Computed values

When Mn_6/β-Si3N4(10-10) with surface NH2 and NH densities of 4.5 and 4.5 nm⁻², respectively (most favorable adsorption geometry found, cluster unreacted with the surface) is calculated with GGA-PBEsol (remark: the same calculation in r2SCAN+rVV10 missed its lab check; includes a change of depth between the clusters; a cluster changed between flat and heaped in this method; its magnetic state differs between methods; the flat form isn't level), the splitting energy into 4-atom + 2-atom adsorbed clusters is 4.83 eV.